According to DFT (r2SCAN), the calcium rhodium tin germanide Ca2Rh4SnGe3 (P-4m2, #115) has a L* value of 79, a colour parameter a* of 4, a yellowness (b*) of 8 and a chroma (C*ab) of 9.
According to DFT (r2SCAN), the Ag-Au-Zn compound Ag2Au3Zn2 (C2/m, #12) has a DOS at EF of 0.24 per eV per atom.
At the DFT (r2SCAN) level, Ca6Ag3Si5 (Cm) shows a Ca-3d N(EF) per eV per Ca atom of 0.33, an Ag-4d N(EF) per eV per Ag atom of 0.055 and a Si-3p N(EF) per eV per Si atom of 0.39.
At the DFT (r2SCAN) level, the Mg-Ir compound Mg13Ir (C2/m, #12) shows an ε′(633 nm) of -23 and an imaginary part of the dielectric function at 633 nm of 22.
At the DFT (r2SCAN) level, CaMnOSe (Pca2_1, #29) shows an unsigned quadrupole coupling constant (QCC) of Mn of 59.2 MHz, a highest-frequency Mn NQR line of 17.5 MHz, a main component Vzz of the EFG tensor at O of -2.45 ×10²¹ V/m², an EFG asymmetry parameter η at the O site of 0.54, an unsigned quadrupole coupling constant (QCC) of O of 1.52 MHz and a highest-frequency O NQR line of 0.433 MHz.
According to DFT (r2SCAN), the calcium bismuth oxide CaBi2O5 (Cmcm, #63) has a ρλ along the worst axis of 371 ×10⁻¹⁶ Ω m².
At the DFT (r2SCAN) level, MgPdAu6 (Fmmm) shows an average Bader volume of Mg of 5.6 Å^3, an average Bader volume of Pd of 16.8 Å^3 and an average Bader volume of Au of 19.0 Å^3.
At the DFT (r2SCAN) level, the lanthanum rhodium germanide La6RhGe2 (P-62m, #189) shows a heat of formation of -0.68 eV per atom.
At the DFT (r2SCAN) level, the Pt-Cu-Ga compound Pt4Cu3Ga (P4/mmm, #123) shows an average Bader volume of Pt of 17.3 Å^3, an average Bader volume of Cu of 9.9 Å^3 and an average Bader volume of Ga of 9.8 Å^3.
According to hybrid DFT (HSE06), the cerium americium nitride Ce5Am3N8 (R-3m, #166) has a calculated E_gap of 0.00 eV.
At the DFT (r2SCAN) level, the titanium gold carbide Ti3AuC (P2_1/m, #11) shows an average Bader volume of Ti of 11.6 Å^3, an average Bader volume of Au of 24.8 Å^3 and an average Bader volume of C of 13.8 Å^3.
According to DFT (r2SCAN), the lithium lutetium copper arsenide LiLuCu2As2 (P-3m1, #164) has a heat of formation of -0.76 eV per atom.